First-principles data

According to HISS, the hydrogen-carbon pair (H<sub>i</sub>–C<sub>O</sub>) in monoclinic HfO<sub>2</sub> (O site, CN = 3 (Hf), d<sub>avg</sub> = 2.08 Å, M = 0 μB (q = +1), 1 μB (q = 0)) (remark: it has rearranged away from the named sites; a lower electronic state was found; one charge is never the lowest (negative U); such values missed their lab check) has a vertical excitation energy from the defect level to the CBM, initial charge state 0 of 5.40 eV.